{"formula": "perovskite SrZrO3 supercell of 8 formula units with 1 Zr replaced by Al and another 1 by Nb", "case": "lowest-energy arrangement identified, zero stress, space group P-1", "xc": "r2SCAN+rVV10", "remark": "not checked against measurements", "ECN of Zr": 6, "maximum zirconium offset with respect to its site in the ideal structure [Å]": 0.00, "average Nb–ligand bond length [Å]": 1.993, "shortest nearest-neighbour bond length at Nb sites [Å]": 1.990, "ECN of Nb": 6, "maximum niobium offset with respect to its site in the ideal structure [Å]": 0.00}
{"formula": "orthorhombic antipolar polymorph of ZrO2 with Pbca symmetry", "case": "lattice-matched to the polar phase's (011) plane under -3% biaxial strain, in its own preferred orientation by energy", "xc": "r2SCAN+rVV10", "effective coordination number (ECN) of Zr": 6.8, "mean bond distance of Zr to its bonded neighbours [Å]": 2.129, "effective coordination number (ECN) of O": 3.4, "mean bond distance of O to its bonded neighbours [Å]": 2.127}